Calculations on a fcc Ag(111) contact to antifluorite K2S(111) with r2SCAN+rVV10 with HSE06 band edges (remark: this method failed a lab check: a barrier's change between two metals on one substrate) yield an electron barrier of 2.33 eV and a hole barrier of 1.03 eV.
With r2SCAN+rVV10 with HSE06 band edges, we obtain for the 1L WSi2N4/Rh(100) interface (remark: this method failed a lab check: a barrier's change between two contacts, against spectra) an electron barrier of 1.03 eV and a hole barrier of 1.66 eV.
Calculations on hexagonal Ti(0001) on a rhombohedral GeTe(11-20) substrate with r2SCAN+rVV10 yield a shortest distance across of 2.43 Å and an interface dipole of 0.541 eV.
With r2SCAN meta-GGA, we obtain for Pd8Ge (I4/mmm) a magnetic moment of 0.00 μB/atom.